Computed values

compound & system & method & remark & result \\
\hline
the gas-phase reaction Ta(NtBu)(OiPr)3 → Ta(NtBu)H(OiPr)2 + Me2CO & - & PBE0-D3(BJ) & not checked against measurements & reaction enthalpy at 298 K 200.8 kJ mol⁻¹; reaction entropy at 298 K and 1 bar 208 J/(mol K) \\
gas-phase reaction MoO2Br2 + Si(NH2)4 → MoO(NHSi(NH2)3)(OH)Br2 & second reactant: a molecular model of an amino group; surface modeled: silicon nitride & PBE0-D3(BJ)//ωB97X-D3(BJ) (ωB97X-V for some structures) & not checked against measurements; the new group bends back onto the metal, which a surface may not allow & enthalpy of reaction at 298 K -38.7 kJ mol⁻¹ \\
the gas-phase abstraction MoH2Cp2 + Cl → MoHCp2 + HCl & - & ωB97M-V//ωB97X-D3(BJ) & this method missed its lab check on transition metals' reaction enthalpies & enthalpy of reaction at 298 K -154.6 kJ mol⁻¹; ΔrG(100 °C, 1 bar) -166.4 kJ mol⁻¹; ΔrG(200 °C, 1 bar) -169.3 kJ mol⁻¹; ΔrG(300 °C, 1 bar) -172.1 kJ mol⁻¹; ΔrG(400 °C, 1 bar) -174.7 kJ mol⁻¹ \\
gas-phase reaction Ga(OMe) → GaH + HCHO & - & CCSD(T)//PBE0-D3(BJ) & not checked against measurements & reaction enthalpy at 298 K 212.8 kJ mol⁻¹ \\
gas-phase reaction WCp2H2 + HF → WCpH2F + CpH & - & CCSD(T)//PBE0-D3(BJ) & not checked against measurements & reaction enthalpy at 298 K 132.5 kJ mol⁻¹ \\
the gas-phase reaction OsCp2 + HF → OsCpF + CpH & - & CCSD(T)//PBE0-D3(BJ) & not checked against measurements & reaction enthalpy at 298 K 252.3 kJ mol⁻¹ \\
gas-phase reaction CH3C(CH2)NCH2 → CH2CCH2 + CH2NH & - & r²SCAN+rVV10//PBE0-D3(BJ) & not checked against measurements & reaction enthalpy at 298 K 150.8 kJ mol⁻¹ \\
gas-phase reaction RuO4 + cyclo[NHSiH2NHSiH2] → RuO3(cyclo[NSiH2NHSiH2])(OH) & second reactant: a molecular model of a silazane ring of two Si; surface modeled: silicon nitride & PBE0-D3(BJ)//ωB97X-D3(BJ) & not checked against measurements; a structure keeps a stray imaginary mode; a species has a lower, rearranged form & enthalpy of reaction at 298 K 92.0 kJ mol⁻¹ \\
gas-phase reaction PH2(nPr) → PH3 + propene & - & r²SCAN-D4//PBE0-D3(BJ) & not checked against measurements & reaction enthalpy at 298 K 92.0 kJ mol⁻¹ \\
gas-phase reaction In(OiPr)3 + H2S → In(OiPr)2(SH) + iPrOH & - & ωB97M-V//PBE0-D3(BJ) & not checked against measurements & reaction enthalpy at 298 K -53.8 kJ mol⁻¹; reaction Gibbs energy, ΔrG, at T = 298 K and p = 1 bar -67 kJ mol⁻¹; reaction Gibbs energy, ΔrG, at T = 500 K and p = 1 bar -77 kJ mol⁻¹; reaction Gibbs energy, ΔrG, at T = 700 K and p = 1 bar -89 kJ mol⁻¹ \\
gas-phase oxidative addition Ir(hfac)(CO) + H2 → IrH2(hfac)(CO) & hfac: hexafluoroacetylacetonate & PW6B95-D3(BJ)//ωB97X-D3(BJ) & the same calculation in ωB97M-V missed its lab check on transition metals' reaction enthalpies & enthalpy of reaction at 298 K -183.3 kJ mol⁻¹ \\
gas-phase reaction cyclo[C(CH3)(SiI3)CHCHCHCH] → cyclo[C(CH2)CHCHCHCH] + SiHI3 & - & PBE0-D3(BJ) & not checked against measurements & reaction enthalpy at 298 K 148.4 kJ mol⁻¹; reaction entropy at 298 K and 1 bar 177 J/(mol K) \\
gas-phase reaction Zn(C2H5)Br → ZnBr + C2H5 & - & optB88-vdW//PBE0-D3(BJ) & not checked against measurements & reaction enthalpy at 298 K 264.8 kJ mol⁻¹ \\
the gas-phase reaction AlH2Cp → AlHCp + H & - & optB88-vdW//PBE0-D3(BJ) & not checked against measurements & reaction enthalpy at 298 K 322.8 kJ mol⁻¹ \\
gas-phase reaction Al(CH3)2Cp → Al(cyclo[CCHCHCHCH])(CH3) + CH4 & - & CCSD(T)//PBE0-D3(BJ) & not checked against measurements & reaction enthalpy at 298 K 200.3 kJ mol⁻¹ \\
gas-phase reaction Al(CH3CH(CH2)CH3)2(EtCp) → Al(CH3CH(CH2)CH3)2 + EtCp & - & CCSD(T)//PBE0-D3(BJ) & not checked against measurements & reaction enthalpy at 298 K 335.5 kJ mol⁻¹ \\
gas-phase reaction SiMe3(vinyl) → SiHMe3 + C2H2 & - & ωB97M(2)//PBE0-D3(BJ) & not checked against measurements & reaction enthalpy at 298 K 176.7 kJ mol⁻¹ \\
the gas-phase addition OsO4 + H2 → OsH(O)3(OH) & - & ωB97M-V//ωB97X-D3(BJ) & not checked against measurements; a species has a lower, rearranged form & enthalpy of reaction at 298 K 55.2 kJ mol⁻¹; ΔrG(100 °C, 1 bar) 92.0 kJ mol⁻¹; ΔrG(200 °C, 1 bar) 102.3 kJ mol⁻¹; ΔrG(300 °C, 1 bar) 112.8 kJ mol⁻¹; ΔrG(400 °C, 1 bar) 123.4 kJ mol⁻¹ \\
the gas-phase reaction Al(N(CH3)2)3 → Al(N(CH3)2)2 + N(CH3)2 & - & r²SCAN+rVV10//PBE0-D3(BJ) & not checked against measurements & reaction enthalpy at 298 K 355.5 kJ mol⁻¹ \\
gas-phase reaction MoHCp(CO)3 → MoHCp(CO)2 + CO & - & ωB97M-V//PBE0-D3(BJ) in PySCF & this method missed its lab check; a ground state's spin is unsure & reaction enthalpy at 298 K 204.5 kJ mol⁻¹ \\
IrCl(CO)2 + H2 → IrH2Cl(CO)2 (gas phase, oxidative addition) & - & PW6B95-D3(BJ)//ωB97X-D3(BJ) & the same calculation in ωB97M-V missed its lab check on transition metals' reaction enthalpies & enthalpy of reaction at 298 K -59.4 kJ mol⁻¹ \\
gas-phase reaction S(NEt2)2 → S(NHEt)(NEt2) + C2H4 & - & PBE0-D3(BJ) & not checked against measurements & reaction enthalpy at 298 K 90.3 kJ mol⁻¹; reaction entropy at 298 K and 1 bar 168 J/(mol K) \\
gas-phase reaction As(nPr)3 → AsH(nPr)2 + propene & - & ωB97M-V//PBE0-D3(BJ) & not checked against measurements & reaction enthalpy at 298 K 97.7 kJ mol⁻¹; reaction Gibbs energy, ΔrG, at T = 298 K and p = 1 bar 43 kJ mol⁻¹; reaction Gibbs energy, ΔrG, at T = 500 K and p = 1 bar 3 kJ mol⁻¹; reaction Gibbs energy, ΔrG, at T = 700 K and p = 1 bar -37 kJ mol⁻¹ \\
the gas-phase reaction Al(CH3CH(CH3)O)(CH3)2 + SiH3OH → Al(OSiH3)(CH3)2 + CH3CH(CH3)OH & second reactant: a molecular model of a lone silanol, in its smallest model; surface modeled: silica & PBE0-D3(BJ)//ωB97X-D3(BJ) & not checked against measurements & enthalpy of reaction at 298 K -24.5 kJ mol⁻¹ \\